DFT results

## orthorhombic Hf0.5Zr0.5O2(100)/amorphous SiO2 stack, O vacancy (charge -2; 4.5 Å into the orthorhombic Hf0.5Zr0.5O2 from the interface; nearest its centre are Zr at 1.8 Å, Zr at 2.0 Å and Hf at 2.1 Å) in a stack
PBEsol on HSE06 geometries results
remark: atoms' shifts narrowly missed their lab check; one small model of the interface; the alloy is an ordered stand-in
initial-state O 1s binding-energy shift caused by the defect (mean over 2 atoms 2.9 Å from the defect's centre, the lower in value of 2 sorts there): -0.28 eV
initial-state O 1s binding-energy shift caused by the defect (one atom 2.9 Å from the defect's centre, the higher in value of 2 sorts there): -0.18 eV
initial-state O 1s binding-energy shift caused by the defect (one atom 3.0 Å from the defect's centre): -0.33 eV
initial-state O 1s binding-energy shift caused by the defect (one atom 3.1 Å from the defect's centre): -0.21 eV
initial-state O 1s binding-energy shift caused by the defect (one atom 3.2 Å from the defect's centre): -0.13 eV
initial-state Hf 4f binding-energy shift caused by the defect (one atom 3.2 Å from the defect's centre): -0.35 eV

## amorphous Al2O3 on an amorphous InGa3Zn2O8 substrate, Ga vacancy with added H (charge -2; 1.6 Å into the amorphous InGa3Zn2O8 from the interface; nearest its centre are O at 1.0 Å, Zn at 1.3 Å and H at 1.3 Å) in a stack
PBEsol on HSE06 geometries results
remark: atoms' shifts narrowly missed their lab check; one small model of the interface; includes a wider rearrangement of the stack; atoms move off their sites
initial-state O 1s binding-energy shift caused by the defect (one atom 2.8 Å from the defect's centre): -0.53 eV
initial-state O 1s binding-energy shift caused by the defect (one atom 3.0 Å from the defect's centre): -0.58 eV
initial-state O 1s binding-energy shift caused by the defect (one atom 3.1 Å from the defect's centre): -0.44 eV
initial-state Al 2p binding-energy shift caused by the defect (one atom 3.2 Å from the defect's centre): -0.86 eV
initial-state In 3d binding-energy shift caused by the defect (one atom 3.3 Å from the defect's centre): -0.22 eV
initial-state Ga 2p binding-energy shift caused by the defect (one atom 3.4 Å from the defect's centre): -0.51 eV